Calculated properties

| compound | system | method | remark | initial-state ΔBE(Ga 1s) vs. the Ga mean in the defect-free film [eV] | initial-state gallium 1s core-electron binding energy minus that of the same atom without the defect [eV] |
|---|---|---|---|---|---|
| amorphous gallium zinc oxide with an atomic Ga:Zn ratio of 5:1 | Ga atom (bonded to 5 O; to 4 O without the defect; 2.72 Å from the defect) at interstitial H (charge -1; as a hydroxyl; nearest metals Ga at 2.3 Å, Ga at 2.4 Å, Ga at 2.6 Å, Ga at 2.7 Å and Zn at 3.1 Å) | r2SCAN | not checked against measurements; a learned potential made the glass; metals trap two of the electrons; without the cell's charged background, about 0.2 eV higher per unit of positive charge; with the core hole its sign may differ | 0.09 | -0.12 |
| amorphous gallium zinc oxide with an atomic Ga:Zn ratio of 1:1 | Ga atom (bonded to 5 O; 3.71 Å from the defect) at an O vacancy (charge +2; the missing O was bonded to 2 Ga and 1 Zn; nearest metals Zn at 2.1 Å, Ga at 2.1 Å, Ga at 2.5 Å, Ga at 3.1 Å and Ga at 3.7 Å) | r2SCAN | not checked against measurements; a learned potential made the glass; includes a lasting rearrangement of the glass; without the cell's charged background, about 0.2 eV higher per unit of positive charge; with the core hole its sign may differ | -0.11 | -0.13 |
| amorphous InGaZnO_x (In/Ga/Zn molar ratio 2/3/1) | Ga atom (bonded to 4 O; 3.78 Å from the defect) at an O vacancy (charge +2; the missing O was bonded to 1 In and 2 Ga; nearest metals Ga at 2.3 Å, Ga at 2.4 Å, In at 2.6 Å, Zn at 2.8 Å and Ga at 3.1 Å) | r2SCAN | not checked against measurements; a learned potential made the glass; includes a lasting rearrangement of the glass; without the cell's charged background, about 0.2 eV higher per unit of positive charge; with the core hole its sign may differ | -0.08 | -0.07 |
| amorphous In-Ga-Zn oxide (In:Ga:Zn = 4:1:1) | Ga atom (bonded to 4 O; 3.36 Å from the defect) at an O vacancy holding two H (charge +2; as one H on metal and a hydroxyl; the missing O was bonded to 3 In and 1 Zn; nearest metals In at 2.1 Å, In at 2.3 Å, Zn at 2.3 Å, In at 2.6 Å and Ga at 3.3 Å) | r2SCAN | not checked against measurements; a learned potential made the glass; without the cell's charged background, about 0.2 eV higher per unit of positive charge; with the core hole its sign may differ | -0.04 | 0.02 |
| amorphous In-Ga oxide (In:Ga = 1:5) | Ga atom (bonded to 4 O; 3.02 Å from the defect) at an O vacancy holding one H (charge -1; as H on metal; the missing O was bonded to 3 Ga; nearest metals Ga at 1.7 Å, Ga at 1.8 Å, Ga at 2.2 Å, In at 3.2 Å and Ga at 3.4 Å) | r2SCAN | not checked against measurements; a learned potential made the glass; metals trap two of the electrons, and in HSE06 such forms are almost never as stable as charge +1; without the cell's charged background, about 0.2 eV higher per unit of positive charge; with the core hole its sign may differ | -0.23 | 0.04 |
| Ga2O3 in the amorphous phase | Ga atom (bonded to 5 O; 3.06 Å from the defect) at an O vacancy holding one H (charge -1; as H on metal; the missing O was bonded to 3 Ga; nearest metals Ga at 1.7 Å, Ga at 1.7 Å, Ga at 2.0 Å, Ga at 3.3 Å and Ga at 3.3 Å) | r2SCAN | not checked against measurements; a learned potential made the glass; metals trap two of the electrons; without the cell's charged background, about 0.2 eV higher per unit of positive charge; with the core hole its sign may differ | -0.54 | -0.13 |
| amorphous indium gallium oxide with an atomic In:Ga ratio of 3:1 | Ga atom (with a share of the trapped electrons; neighbours O at 1.86, 1.92 and 2.02 Å; nearest metal In at 2.68 Å; 2.37 Å from the defect) at interstitial H (charge -1; as a hydroxyl; nearest metals Ga at 2.3 Å, Ga at 2.4 Å, In at 2.8 Å, In at 3.0 Å and In at 3.1 Å) | r2SCAN | not checked against measurements; a learned potential made the glass; it may ionize in a larger cell; metals trap two of the electrons, and in HSE06 such forms are almost never as stable as charge +1; without the cell's charged background, about 0.2 eV higher per unit of positive charge; with the core hole its sign may differ | 0.18 | 0.07 |
| amorphous indium gallium oxide with an atomic In:Ga ratio of 1:2 | Ga atom (bonded to 5 O; 3.26 Å from the defect) at an O vacancy holding one H (charge +1; as H on metal; the missing O was bonded to 1 In and 2 Ga; nearest metals Ga at 1.8 Å, Ga at 1.9 Å, In at 2.1 Å, Ga at 3.0 Å and Ga at 3.3 Å) | r2SCAN | not checked against measurements; a learned potential made the glass; without the cell's charged background, about 0.2 eV higher per unit of positive charge; with the core hole its sign may differ | -0.26 | -0.10 |
| amorphous Ga-Zn oxide (Ga:Zn = 2:1) | Ga atom (neighbours O at 1.86, 1.88, 1.92, 2.01, 2.12 and 2.17 Å; nearest metal Ga at 2.93 Å; 3.55 Å from the defect) at interstitial H (charge +1; as a hydroxyl; nearest metals Ga at 2.4 Å, Ga at 2.5 Å, Zn at 2.5 Å, Ga at 2.6 Å and Ga at 3.4 Å) | r2SCAN | not checked against measurements; a learned potential made the glass; includes a lasting rearrangement of the glass; without the cell's charged background, about 0.2 eV higher per unit of positive charge; with the core hole its sign may differ | -0.48 | -0.24 |
| amorphous InGaZnO_x (In/Ga/Zn molar ratio 2/1/2) | Ga atom (bonded to 5 O; 3.70 Å from the defect) at interstitial H (charge -1; as H on metal; nearest metals In at 1.8 Å, Zn at 1.9 Å, Ga at 2.7 Å, Zn at 2.8 Å and In at 3.6 Å) | r2SCAN | not checked against measurements; a learned potential made the glass; usually not the lowest form at this charge; includes a lasting rearrangement of the glass; without the cell's charged background, about 0.2 eV higher per unit of positive charge; with the core hole its sign may differ | -0.10 | 0.05 |
| amorphous gallium zinc oxide with an atomic Ga:Zn ratio of 1:2 | Ga atom (with a share of the trapped electrons; neighbours O at 1.91, 1.93 and 2.00 Å; nearest metal Zn at 2.47 Å; 1.42 Å from the defect) at an O vacancy (charge 0; the missing O was bonded to 1 Ga and 3 Zn; nearest metals Ga at 1.4 Å, Zn at 2.0 Å, Zn at 2.4 Å, Zn at 2.5 Å and Ga at 3.4 Å) | r2SCAN | not checked against measurements; a learned potential made the glass; includes a lasting rearrangement of the glass; with the core hole its sign may differ | -0.19 | -0.70 |
| amorphous In-Ga-Zn oxide (In:Ga:Zn = 2:1:3) | Ga atom (bonded to 5 O; 3.15 Å from the defect) at an O vacancy with two H 3.6 and 3.9 Å away (charge +2; as one H on metal and a hydroxyl; the missing O was bonded to 1 In and 3 Zn; the metals nearest to the vacant site are Zn at 1.7 Å, Zn at 2.2 Å, Zn at 2.2 Å, In at 2.5 Å and Zn at 3.0 Å) | r2SCAN | not checked against measurements; a learned potential made the glass; without the cell's charged background, about 0.2 eV higher per unit of positive charge; with the core hole its sign may differ | -0.17 | 0.07 |